Computed values

At the DFT-PBEsol level, a V_Mg (q = 0) center (6-fold site) in Mg3Al2N4 [C2/c] (supercell of 36 atoms) (remark: doubtful: the moment doesn't fit the electron count, so bands are partly filled on this k-mesh) shows a total spin magnetic moment of the cell of 0.701 μ_B and a maximum spin magnetic moment on a single atom of 0.084 μ_B.